DFT results

Q: What does DFT (r2SCAN) give for orthorhombic intermetallic ZrCuZn<sub>2</sub> (space group Cmcm)?
A: The modulus of rigidity (G) is 58.0 GPa, the modulus of elasticity in tension is 151 GPa, the Poisson's ratio is 0.30, the mass density is 7.70 g/cm³, the bulk modulus B is 126 GPa and the elastic anisotropy index Aᵁ is 0.92.

Q: What does hybrid DFT (HSE06) give for Th2N2Se (space group P63/mmc)?
A: The calculated direct band gap is 2.43 eV, the calculated band gap with SOC is 2.18 eV and the calculated SOC-corrected minimum direct gap is 2.40 eV.